1. dissociation of adsorbed HCl into adsorbed Cl and H on Si-terminated NbSi2(10-12) precovered with 5.2 Cl per nm², surface cell area 1.53 nm²: optB88-vdW//rev-vdW-DF2 (remark: the same calculation in rev-vdW-DF2 missed its lab check on clean surfaces' barriers) reaction barrier measured from the adsorbed reactant 0.33 eV, activation barrier for the back reaction starting from separately adsorbed products 1.43 eV
2. V_O–H complex near the o-Hf0.5Zr0.5O2(100)/a-SiO2 interface, 5.7 Å into the a-SiO2 from interface 1: HISS (remark: one site in one model; not checked against measurements) E_bind of H (isolated-atom reference, positive = stable against loss of the atom), same charge 0 with and without the atom 1.88 eV, binding energy (positive if bound) relative to a free H atom (Fermi level at the CBM of orthorhombic Hf0.5Zr0.5O2) 2.28 eV
3. reaction Cu(hfac)(cod)* → Cu(cod)* + hfac* on Al-terminated θ-CuAl2(001) precovered with 15.9 Al per nm², 1.83 nm² cell, cod: 1,5-cyclooctadiene, hfac: hexafluoroacetylacetonate: harmonic transition-state theory on optB88-vdW//rev-vdW-DF2 (remark: the same calculation in rev-vdW-DF2 missed its lab check on clean surfaces' barriers; the saddle has no imaginary mode on a rigid slab; may be too fast, as any rise to the separated fragments isn't counted) base-10 logarithm of the reactive sticking coefficient at 300 °C 0.0
4. germanium-I, As–Si defect pair (As_{Ge}–Si_{Ge}), at the measured lattice, charge +1, C3v symmetry, local vibrational mode: the highest of 2, 2-fold degenerate: RPBE harmonic vibrational frequency (64-site supercell, single k-point) 389 cm^-1
5. Si(100)-(2×1) with 0.5 ML NH2 and 0.5 ML H (one of each on every dimer, NH2 all on one side of the row), band of the antisymmetric deformation of CH3 bonded to N (mixed with the antisymmetric deformation of CH3 bonded to C; 6 modes per cell) at the reacting site after the step N-H* + Hf(NEtMe)4 → N-Hf(NEtMe)3* + HNEtMe, cell area 1.2 nm²: PBEsol (remark: not checked against measurements; the product may have lower forms; rough, from few k-points) sum of the two in-plane components of the infrared intensity per cell 39 km/mol
6. diffusion of the interstitial O in bulk tetragonal MoSi2: rev-vdW-DF2 (remark: the same calculation in r2SCAN missed its lab check) activation energy for migration 0.85 eV
7. aqueous reaction HF + H16Ge10 (SMILES [GeH2]1[GeH]2[GeH2][GeH]3[GeH2][GeH]1[GeH2][GeH]([GeH2]2)[GeH2]3) → H17FGe10 (SMILES [F][GeH]1[GeH2][GeH]2[GeH2][GeH]([GeH3])[GeH2][GeH]([GeH2]1)[GeH2]2), un-ionized molecules at 1 M in pure water, without explicit solvation: r2SCAN-D4/SMD//B3LYP-D4 (remark: checked against only a few measurements; the continuum hydrates HF too weakly) free-energy change ΔG from reactants to products at 25 °C 14.9 kJ mol⁻¹
8. non-crystalline SiOCN with 11 atom % H (represented by Si40O40N18C10H14), reaction Si-O + HBr → Si-Br + H-O of one molecule with one Si-O bond, transition state for one 1.63 Å Si–O bond chosen for a low TS energy, attacked Si bonded to 4 O, leaving O bonded to 2 Si with a bond angle of 156°: r2SCAN+rVV10 (remark: the glass is a bond-switching model) partial charge of the attacked silicon from Bader analysis 3.16 e, net atomic charge of the leaving O from Bader analysis -1.52 e, q_Bader(Br of the molecule) -0.65 e, Bader charge of the transferred hydrogen 0.62 e
9. Si0.5Ge0.5(100) with Si–OH and Ge–H on each Si–Ge dimer, placed on alternate sides of the dimer row, reaction O-H* + Ti(NMe2)4 → O-Ti(NMe2)3* + HNMe2 (first ligand exchange), 1.22 nm² surface cell: rev-vdW-DF2//r2SCAN+rVV10 (remark: r2SCAN+rVV10 missed its lab check on barriers; one random arrangement of the alloy) energy barrier measured from the adsorbed state 0.02 eV, transition state energy with respect to the isolated reactants -0.85 eV, reverse barrier from the adsorbed products 0.76 eV, ΔE‡_overall, largest rise from any state to a subsequent one, desorption step included 0.23 eV
10. clean InP(110) surface, surface In atom (bonded to 3 P, and to N of the adsorbate; 0.1 Å below the adsorbate-free surface's top heavy atom) beside the adsorbed product of the step Ti(NMe2)4 → Ti(NMe2)3* + NMe2*, 0.68 nm⁻² coverage: PBEsol ΔSCF on r2SCAN+rVV10 geometries (remark: its lab check passed, but had no case like this; its calibration, in a metal, may not carry over; the product may have lower forms) BE(In 3d5/2) relative to E_vac of the surface prior to adsorption (single-line experimental calibration) 448.85 eV
11. molybdenum (space group Im-3m), Al_Mo-B_i pair, 108-site cell, d_pair = 3.51 Å, 2 host neighbors in common, CN(B–Mo) = 6: RPBE on rescaled r2SCAN geometries (remark: not checked against measurements; too high if a lone guest has a lower form; the interaction reaches far, so further shells and periodic images may matter) binding energy (positive for attraction) 0.112 eV
12. HZO (space group Pc), Si–Si defect pair (Si_{Hf}–Si_{Hf}), ordered alloy, ground-state structure in each charge state: DD-r2SCAN (remark: not checked against measurements) relaxation volume in charge state 0 -9.0 Å³, biaxial strain coefficient of the formation energy, (001) plane, tensile strain positive, charge state q = 0 -10 meV/%, strain coefficient of the formation energy for uniaxial stress along [100], tension positive, charge state q = 0 -114 meV/%
13. reaction SiH2I2* → SiH2I* + I* on Si-terminated PtSi(011) (axes b < a < c) precovered with 3.8 CH3 per nm², surface cell area 1.58 nm²: RPBE//rev-vdW-DF2 (remark: it binds differently on the clean surface) ETS(covered) − ETS(clean), both relative to the gas phase 0.27 eV
14. the aqueous cleavage of the Ge-O bond of GeH3-OH by F⁻, 3 further explicit waters, etchant at 1 mol/L, associative path: LC-ωPBE-D3(BJ)/SMD//B3LYP-D4 (remark: this method missed its lab check; no saddle was found, so a constrained structure stands in for it; in ωB97M-V/SMD it lies below a neighboring minimum, so is no barrier from that side; a structure keeps a stray imaginary mode) free energy of the second transition state (Ge–O bond breaking and hydrogen transfer) with respect to the isolated reactants at 25 °C 85.1 kJ mol⁻¹
15. intergranular diffusion of Cl in fcc Ir along the (321)[-111] symmetric tilt CSL boundary (Σ7): r2SCAN (remark: this method missed its lab check) energy of the segregated solute minus that at its most stable site in bulk Ir -2.06 eV
16. amorphous GaZnO_x (Ga/Zn = 1/5), O atom (bonded to 1 Ga and 2 Zn; 3.37 Å from the defect) at an O vacancy holding two H (charge +2; as one H on metal and a hydroxyl; the missing O was bonded to 2 Ga and 1 Zn; nearest metals Ga at 1.7 Å, Zn at 2.0 Å, Ga at 2.9 Å, Zn at 3.0 Å and Ga at 3.3 Å): r2SCAN (remark: such values missed their lab check; a learned potential made the glass) NQCC C_Q for ¹⁷O -4.66 MHz, quadrupole asymmetry parameter η 0.82